Crystal  Symmetry  Functional  Result
La4AuAsS2  P2/m  r²SCAN+rVV10  ⟨q_Bader⟩(La) 1.59 e; ⟨q_Bader⟩(Au) -1.55 e; ⟨q_Bader⟩(As) -1.79 e; ⟨q_Bader⟩(S) -1.52 e
La2RuCu3Ga4  P-4m2  r²SCAN  E_form -0.48 eV per atom
LaRhAs  P6_3/mmc  r²SCAN  C11 174 GPa; C12 140 GPa; C13 66.0 GPa; C33 133 GPa; C44 30.1 GPa
YCuSe2  P-42_1m  r²SCAN shifted to the HSE06 gap  calculated absorption threshold measured from the band-gap energy 0.21 eV; direct absorption edge (α = 10 μm⁻¹) 2.84 eV; direct-transition absorption coefficient α(589 nm) 0.00 per μm; limiting efficiency of a 0.5-micrometre-thick solar cell based on the direct absorption spectrum 15.6 %
Sr2ZnRhO6  R-3  r²SCAN  density 5.96 g/cm^3
KNpF4  Cmmm  r²SCAN+U  minimum Np–F interatomic distance 2.42 Å; minimum K–F interatomic distance 2.68 Å
CaIrSi3  I4mm  r²SCAN  free-carrier plasma energy without interband screening 4.45 eV; lowest unscreened intraband plasma energy over electric-field directions 4.23 eV; lowest plasmon excitation energy 18.11 eV; −ε′/ε″ (633 nm) 0.47; solar energy absorption of an opaque layer 39 %; T_vis of a 10 nm film 28 %
AcPS  Pnma  r²SCAN+rVV10  E_form -1.91 eV per atom